nickel trialuminide (Cmmm, orthorhombic), neutral aluminum vacancy defect (next to 8 Al and 4 Ni), cell size N_atoms = 32 by AM05 → N(E) within ~0.4 eV of E_F 0.400 states/eV per atom
open-framework silicon (Si24), neutral native silicon interstitial, cell size N_atoms = 36 by SCC-DFTB (tight binding) → total spin moment per cell 0.000 μB, largest atomic spin magnetic moment 0.000 μB
BaScGeSi (Amm2, orthorhombic) by MACE-MPA-0 (machine-learned potential) → bulk elastic modulus 38 GPa
In3GaSe3S (Cm, monoclinic) by DFT-LDA → calculated min. direct gap 0.373 eV